Calculated properties

GeSi3C (space group R-3m), neutral Si-on-C antisite, 40-atom cell, from the pure elements; r2SCAN+SOC; E_f: -1.91 eV
ZrIrNiAl (space group F-43m); r2SCAN; a: 6.231 angstrom
In2AlP3 (space group C222), neutral P vacancy (V_P) (next to 1 Al and 3 In), 24-atom cell; PBEsol (remark: doubtful); net magnetic moment of the simulation cell (spin only): 0.430 μ_B; maximum spin magnetic moment on a single atom: 0.043 μ_B
ZrCu2Sn (space group P63/mmc), neutral H interstitial (H_i), 32-atom cell, from the pure elements; HSE06 (remark: doubtful: it includes the strain energy of another functional's geometry); E_f: 0.79 eV
(100) ordered In0.8Al0.2P0.8Sb0.2 surface (space group Imm2), 8.4 Å film; LDA (remark: doubtful: it includes the strain energy of another functional's geometry); surface formation energy: 0.72 J/m2
zinc blende ZnS, Mo atom occupying a Zn lattice site (Mo_Zn), 1 in 16; LDA (remark: doubtful: it includes the strain energy of another functional's geometry); ΔE_sub: 3.71 eV
NbRh2Cu (space group P4/mmm); r2SCAN; a: 3.980 angstrom; c lattice constant: 3.544 angstrom
HfPd3Ga2 (space group P-3m1), neutral Ga vacancy (next to 3 Ga, 3 Hf and 8 Pd), 36-atom cell, from the pure elements; r2SCAN+SOC; E_f: 1.19 eV
Nb2Cr3Fe (space group R-3m), Sc atom occupying a Nb lattice site (Sc_Nb), 1 in 8; HSE06 (remark: doubtful: it includes the strain energy of another functional's geometry); ΔE_sub: 0.50 eV
tetragonal Fe2B, Ga atom occupying a Fe lattice site (Ga_Fe), 1 in 16; PBEsol; D(E) averaged from about 0.4 eV below to about 0.4 eV above EF: 0.865 states/eV per atom; spin polarization near EF: -9.68 %; net magnetic moment of the simulation cell (spin only): 23.22 μ_B; maximum spin magnetic moment on a single atom: 1.725 μ_B
(11-20) ordered PbS0.2Te0.8 surface (space group R-3m), 6.7 Å film; PBEsol; surface formation energy: 0.51 J/m2
La2Au6Al (space group P-3m1), (11-20) surface, 12.5 Å film; PBEsol; D(E) averaged from about 0.2 eV below to about 0.2 eV above EF: 0.452 states/eV per atom
Pt3In2 (space group P63/mmc), Hf atom occupying an In lattice site (Hf_In) (site 2 of 3), 1 in 16; MACE-MPA-0 (machine-learned potential); ΔE_sub: -1.16 eV
YHfCo4 (space group F-43m), neutral Co-on-Hf antisite, 24-atom cell; PBEsol; D(E) averaged from about 0.4 eV below to about 0.4 eV above EF: 1.312 states/eV per atom; spin polarization near EF: -50.04 %; maximum spin magnetic moment on a single atom: 1.554 μ_B
VPt4Pd2 (space group C2/m); r2SCAN+SOC; D(E) averaged from about 0.2 eV below to about 0.2 eV above EF: 0.911 states/eV per atom
Ag4Zn5, (100) film, about 8 Å thick ({110} on the underlying cubic axes); r2SCAN; D(E) averaged from about 0.2 eV below to about 0.2 eV above EF: 0.334 states/eV per atom